| Formula | Symmetry | Case | Functional | Remark | Result |
|---|---|---|---|---|---|
| Si(001) surface with a 2×1 surface unit cell and H termination | - | reaction H* + H* → H2(g) (recombinative desorption) with one atom from each of two neighbouring top atoms that aren't dimerised (SiH-H and GeH-H), lateral cell area of 2.36 nm² | r2SCAN+rVV10 | - | d(H–H) at the TS (bond formed) 0.85 angstrom; TS bond length of the Si–H bond that is cleaved 1.82 angstrom; TS bond length of the Ge–H bond that is cleaved 2.33 angstrom; lower limit of the transition-state imaginary frequency 807 1/cm |
| amorphous InGaZnO4 with 6.9 OH per nm² | - | reaction O-SiH2I* + H2O → O-SiH2(OH)* + HI (co-reactant's ligand exchange; following O-H* + SiH2I2 → O-SiH2I* + HI; the grafted Si is bonded to one O of the surface), 1.16 nm² cell | transition-state theory on rev-vdW-DF2//r2SCAN+rVV10 | r2SCAN+rVV10 missed its lab check on barriers; a higher saddle may lie on the way; a lower path may exist; one patch of a glass that a learned potential made; the products lie above the transition state | log10 of the reaction rate per free site in s⁻¹ from the gas at 1 Torr and 200 °C 0.6; log10 of the reaction rate per free site in s⁻¹ from the gas at 1 Torr and 300 °C 0.6; log10 of the reaction rate per free site in s⁻¹ from the gas at 1 Torr and 400 °C 0.7; log10(k/s⁻¹) from an intermediate at 100 °C 1.8; log10(k/s⁻¹) from an intermediate at 200 °C 4.2; log10(k/s⁻¹) from an intermediate at 300 °C 5.9 |
| amorphous CaMgSi2O6 | - | reaction Si-O + H2O → Si-OH + H-O of one molecule with one Si-O bond, at one 1.59 Å bond picked as typical, with the attacked Si bonded to 4 O, and the leaving O to 1 Si and 2 Ca at angles of 129° and 130° to the bond | PBE0-D3(BJ) on r2SCAN+rVV10 geometries | barely checked against measurements; a learned potential made the glass; other bonds change too; probably about 0.2 eV too low, to judge by coupled cluster on molecules; the search is unsure in glasses with a metal; the highest of 2 saddles; includes the molecule's move from another atom, where it may react more easily; the attacked bond doesn't fully break; a higher saddle may lie on the way | barrier height from the molecule's lowest-energy configuration adjacent to the bond 1.88 eV |
| gas-phase dissociative electron attachment e⁻ + Ru(allyl)Br(CO)3 → Ru(allyl)(CO)3⁻ + Br | - | - | PBE0-D3(BJ)//ωB97X-D3(BJ) | not checked against measurements | 0 K thermochemical threshold energy 0.93 eV |
| gaseous ZrH3 | - | name: zirconium trihydride | B2GP-PLYP-D3(BJ)//ωB97X-D3(BJ) | not checked against measurements; a ground state's spin is unsure | EA_ad 0.63 eV; vertical electron detachment energy of the anion 0.74 eV |
| bixbyite In2O3 | - | cobalt atom occupying an indium lattice site (Co_In), neutral defect on the S6 indium site | PBEsol (partly with r2SCAN force constants) + T-matrix and Boltzmann transport | the same calculation in r2SCAN missed its lab check | defect concentration for a 10% reduction in lattice thermal conductivity at room temperature 2e+20 per cm³ |
| amorphous HfO2 with 6.7 OH/nm² | - | reaction [C5H7O2]* + Ru(EtCp)2 → EtCp* + [C5H7O2]Ru(EtCp)* (Ru(EtCp)2 = bis(ethylcyclopentadienyl)ruthenium) at a full inhibitor layer of acetylacetone (enol) (bound by Hacac + OH* → C5H7O2* + H2O; 3.3 per nm²), slab cell with a surface area of 1.19 nm² | r2SCAN+rVV10 | not checked against measurements; from a constrained structure, not a true saddle; one patch of a glass that a learned potential made | apparent barrier (transition state vs. separated reactants) 3.80 eV |
| α-Si3N4 | P31c, trigonal | zirconium atom occupying a silicon lattice site (Zr_Si), at the 6c position, 4 × N at ⟨d⟩ = 1.74 Å | G0W0 from r2SCAN + r2SCAN relaxation energies | less sure for a partly filled d or f shell; a charge may not be stable; an unsure finite-size correction; the carriers may be the host's own; the host's gap may be too narrow; not converged with the cell's size; not checked against measurements | transition level ε(−3/−4) measured from the VBM 6.18 eV |
| Pca2_1 Hf0.5Zr0.5O2 (100) slab in vacuum (4 cation layers) | - | spontaneous polarization along c, Hf/Zr/Hf/Zr plane sequence, bare slab | r2SCAN+rVV10 | not checked against measurements; it may have no barrier to the lower form; only metastable | surface formation energy (mean of both faces) 1.83 J m⁻²; energy with respect to the bulk monoclinic (P21/c) phase 765.9 meV per cation; relative energy (vs. this slab's lowest-energy structure found) 11 meV per cation; E_vac(P+ face) − E_vac(P− face) -0.05 eV |
| conversion of adsorbed HCOOH and adsorbed chlorine into adsorbed HCOO and adsorbed HCl on Cu(111) | - | - | harmonic transition-state theory on RPBE//rev-vdW-DF2 | - | common logarithm of the rate constant of the forward reaction in s⁻¹ per site, at 200 °C and unit coverages 7.4; common logarithm of the rate constant of the forward reaction in s⁻¹ per site, at 300 °C and unit coverages 8.4; common logarithm of the rate constant of the forward reaction in s⁻¹ per site, at 400 °C and unit coverages 9.1; log10 of the backward rate constant in site⁻¹ s⁻¹ at 300 °C and unit coverages 11.6 |
| hydroxylated monoclinic ZrO2(-111), with 4.5 bridging OH per nm² | - | tetrakis(dimethylamido)hafnium adsorbed on a full inhibitor layer of trimethoxy(propyl)silane (bound by Si(nPr)(OMe)3 + H* → SiC5H13O2* + CH4O; 2.3 per nm²), less one molecule per cell,, 1.33 nm² cell, gas at 10 Pa | transition-state theory on HSE06-D3(BJ)//r2SCAN+rVV10 | not checked against measurements; with estimated vibrations | base-10 logarithm of the equilibrium fractional coverage of the intact adsorbate at 250 °C, without reactions 0.0 |
| Rh | Fm-3m, cubic | randomly placed Al atoms on Rh sites, defect-to-lattice-site ratio 12.0:100 | LDA on PBEsol geometries | - | DOS at EF 1.1 states/(eV atom) |